DFT results

DFT-r2SCAN run on BaZnSn3 (space group I4mm) finished: occupation n_5p per Sn atom = 3.1, occupied Sn 5p band center relative to the Fermi level = -2.94 eV
DFT-r2SCAN run on Mn2WGe (space group I4/mmm) finished: real part of the dielectric constant at a wavelength of 633 nm = 2.8, ε_2 at 633 nm = 28